Simulation summary

At the SevenNet-l3i5 (machine-learned potential) level, tetragonal Sc2LiGa2 in P4/mbm (remark: doubtful: it relaxed to a cell whose proportions differ from the given one's by over 8%) shows a ΔHf of -0.44 eV per atom.
According to DFT-PBEsol, orthorhombic BaBiCuTe3 in Cmcm has a ΔHf of -0.67 eV per atom.
At the vdW-DF-cx level, Ga4Al3N2As5 in R3m (remark: doubtful: it includes the strain energy of another functional's geometry) shows a ΔHf of -0.34 eV per atom.
According to DFT-r2SCAN, monoclinic Ti4Ga2S in C2/m has a ΔHf of -0.78 eV per atom.
At the PET-MAD-S 1.6+D3(BJ) (machine-learned potential) level, trigonal BiSF in P3m1 shows a ΔHf of -1.41 eV per atom.
At the DFT-r2SCAN level, orthorhombic ScZr4In in Cmmm shows a ΔHf of -0.20 eV per atom.
According to rev-vdW-DF2, CaRhAs in P213 (remark: doubtful: it includes the strain energy of another functional's geometry) has a ΔHf of -0.82 eV per atom.
According to GAM, tetragonal PbZn4Se5 in I4/mmm (remark: doubtful: it includes the strain energy of another functional's geometry) has a ΔHf of -0.08 eV per atom.
According to MACE-MPA-0 (machine-learned potential), rhombohedral PbAl2ZrO6 in R32 has a ΔHf of -2.67 eV per atom.
At the DFT-r2SCAN level, rhombohedral CsDyO2 in R-3m shows a ΔHf of -2.81 eV per atom.
At the N12 level, orthorhombic MgHg3Se3Te in Pmm2 shows a ΔHf of -0.19 eV per atom.
According to DFT-HSE06, rhombohedral Nb4PbC2 in R-3m has a ΔHf of -0.47 eV per atom.